DFT results

Task: estimate the PBEsol ΔSCF on r2SCAN+rVV10 geometries result for a C atom (bonded to H, 2 C and La; one of 15 alike) of intact adsorbed LaCp3 on α-cristobalite SiO2(101) with 4.9 single silanols per nm² (coverage 0.61 per nm²) (remark: not checked against measurements; less sure, as electrons probably drifted into a level that the hole pulls down).
Answer: core-level C 1s binding-energy shift (relative to C bonded to H, 2 C and La in gaseous LaCp3) -0.52 eV

Q: What does PBEsol ΔSCF on r2SCAN+rVV10 geometries give for a C atom (bonded to 3 H and O) of intact adsorbed MeOH on pristine GaAs (110) facet (θ = 0.74 nm⁻²) (remark: not checked against measurements; less sure, as electrons probably drifted into a level that the hole pulls down)?
A: The C 1s binding energy shift relative to C bonded to 3 H and O in gas-phase methanol is -0.67 eV.